DFT results

With r²SCAN, we obtain for Ca2Mg5Ag5 in Pmmm a mean Bader basin volume (Ca) of 16.5 Å³, a mean Bader basin volume (Mg) of 10.4 Å³ and a mean Bader basin volume (Ag) of 36.5 Å³.